Zr2Rh2Ag [P4/mbm, no. 127]; DFT (r2SCAN); interband ε2 (3 eV): 16; interband ε2 (5 eV): 12
C13H19NO3 [P21]; r²SCAN+rVV10; electrons per atom (filled shells, N 2p): 3.4; band centre from the valence band top (filled shells, N 2p): -3.84 eV
C2H9NO6P2 [P-1, no. 2]; r²SCAN+rVV10; hole density of states mass: 4.8 m_e; effective density of valence states at 300 K: 2.6e+20 per cm³; distance to the next valence band: 0.01 eV
Cu3Si [P6_3/mmc, no. 194]; DFT (r2SCAN); unscreened plasma energy of free electrons: 7.40 eV; least unscreened plasma energy over polarisations: 7.20 eV; sunlight absorbed by an opaque piece: 31 %; daylight through a 10 nm film: 27 %; mean interband ε2 from 800 to 2500 nm: 17
CsNa2Te2 [P2_1/m, no. 11]; r²SCAN+rVV10; absorption of a small sphere in water (400 to 700 nm): 2.6 μm²/μm³; absorption of a small sphere in water (700 to 1350 nm): 8.5 μm²/μm³
La2NiIr [P2_1/m, no. 11]; DFT (r2SCAN); width of hyperbolic range: 0.00 eV; mean interband ε2 from 800 to 2500 nm: 28
LaPd7P2 [I4/mmm, no. 139]; DFT (r2SCAN); plasma frequency: 3.75 eV; rms Fermi velocity: 4.43 ×10⁵ m/s; resistivity times mean free path: 17.2 ×10⁻¹⁶ Ω m²; lowest plasma frequency: 3.08 eV; highest plasma frequency: 4.04 eV; resistivity times mean free path along best axis: 14.2 ×10⁻¹⁶ Ω m²
Ba3Zn2In3 [Cmcm, no. 63]; DFT (r2SCAN); volume: 32 Å³/atom
FePt2Zn [Pmmm, no. 47]; hybrid DFT (HSE06); theoretical band gap: 0.0 eV
PrRh3B2 [P6/mmm, no. 191]; DFT (r2SCAN); plasma frequency: 4.83 eV; rms Fermi velocity: 4.75 ×10⁵ m/s; resistivity times mean free path: 11.1 ×10⁻¹⁶ Ω m²; lowest plasma frequency: 3.25 eV; highest plasma frequency: 7.00 eV; resistivity times mean free path along best axis: 5.50 ×10⁻¹⁶ Ω m²
Cs2ReO3Cl3 [Pnma, no. 62]; r²SCAN+rVV10; formation energy: -1.9 eV/atom
YPt5Sb [P4/mmm, no. 123]; hybrid DFT (HSE06); theoretical band gap: 0.0 eV